DFT results

Ir(111) under a methylated silica monolayer that faces it with 2 metal-bound oxygens and 2 hydroxyl groups per Si8O12 cell (low-k dielectric model) was studied in RPBE+D4 (remark: not checked against measurements; an idealized interface; its dispersion energy is unsure), where its energy gained as the hydroxylated monolayer bonds to the metal and releases H2 (positive if favorable) equals 0.441 J/m².